DFT results

Ta<sub>7</sub>Mo in R-3m, neutral Ta vacancy (next to 14 Ta), Mo-rich limit, 32-atom supercell by PET-MAD-S 1.6 (machine-learned potential) -> formation energy 3.4 eV
HfPt<sub>2</sub>Au (110) surface in P4/mmm, slab thickness = 12.2 Å by r²SCAN+SOC -> calculated band gap 0.0 eV
ordered In<sub>0.5</sub>Al<sub>0.5</sub>Se (100) surface in P-1, slab thickness = 14.8 Å by HSE -> calculated smallest direct gap 1.787 eV
FeCoP<sub>4</sub> in P2/m, neutral Co vacancy, 24-atom supercell, referenced to the pure elements by rMS-RPBEl (remark: doubtful: it includes the strain energy of another functional's geometry) -> formation energy 3.5 eV
CaCu<sub>3</sub>Si<sub>2</sub>Ge<sub>2</sub>O<sub>12</sub> in C2/m by DFT-LDA -> largest spin moment on one atom 0.582 μB
NiAuSn3 in P21/c, (110) surface, 9.2 Å film by GGA-PBEsol -> surface energy 0.6 J/m2
Fe<sub>4</sub>RuSi<sub>7</sub> in I4/mmm, closely spaced impurity pair by HSE -> density of states within about 0.4 eV of the Fermi level 0.126 states/eV per atom
Ba<sub>2</sub>Y<sub>2</sub>O<sub>5</sub> in C2/m by HSE -> calculated smallest direct gap 4.560 eV
ordered YSc<sub>0.5</sub>In<sub>0.5</sub>N<sub>2</sub> in C2/m, neutral Sc vacancy (site 1 of 2), 32-atom supercell, referenced to the pure elements by r²SCAN -> formation energy 9.2 eV
Ba<sub>2</sub>CdP<sub>2</sub> in Cmc2<sub>1</sub> by PET-OMAD-S (machine-learned potential) -> shear modulus (Hill average) 22.94 GPa, Young's modulus (Hill average) 57.70 GPa, Poisson's ratio (Hill average) 0.258, longitudinal speed of sound in a polycrystal 3.736 km/s, transverse speed of sound in a polycrystal 2.134 km/s, elastic Debye temperature 228.2 K
SrIr2In2 in P4/nmm, (100) surface, 4.5 Å film by GGA-PBEsol -> surface energy 0.8 J/m2
TaVWSi6 in Fmm2, (010) surface, 7.9 Å film by r²SCAN+D3(BJ)-ATM (remark: doubtful: it includes the strain energy of another functional's geometry) -> surface energy 2.5 J/m2
TiVS3 in P21/m, P substituting for S (4-fold site), 1 in 18 by DFT-LDA -> density of states within about 0.4 eV of the Fermi level 0.653 states/eV per atom
LaSF (11-20) surface in P-6m2, slab thickness = 4.1 Å by SevenNet-0 (machine-learned potential) -> surface energy 0.5 J/m2
wurtzite-stannite Cu2ZnGeS4, Cd_Cu, substituted fraction x = 1/8 by MACE-MPA-0 (machine-learned potential) -> substitution energy -0.1 eV
Zr<sub>2</sub>Ti<sub>2</sub>N<sub>3</sub> in C2/m by MACE-MPA-0 (machine-learned potential) -> shear modulus (Hill average) 110.6 GPa, Young's modulus (Hill average) 282.2 GPa, Poisson's ratio (Hill average) 0.276, longitudinal speed of sound in a polycrystal 7.673 km/s, transverse speed of sound in a polycrystal 4.266 km/s, elastic Debye temperature 609.5 K